Simulation summary

* Cu1.5Ag1.5AsS4 (#31), randomly mixed alloy: r2SCAN mean Cu–S NN distance 2.31 Å, mean Ag–S NN distance 2.53 Å
* ScTiSbO6 (P-31c), Sb vacancy: r2SCAN with HSE06 band edges number of singly occupied orbitals in the +3 charge state 2, number of singly occupied orbitals in the +1 charge state 0.00, number of singly occupied orbitals in the 0 charge state 1, number of singly occupied orbitals in the -1 charge state 0.00, number of singly occupied orbitals in the -2 charge state 1, number of singly occupied orbitals in the -3 charge state 0.00